compound; case; functional; remark; reaction energy at infinite separation of the adsorbed species [eV]
the reaction HCOOH* → HCOO* + H* on Ir(111) precovered with 1.2 (EtCp) per nm²; 1.61 nm² cell; rev-vdW-DF2; not checked against measurements; -0.62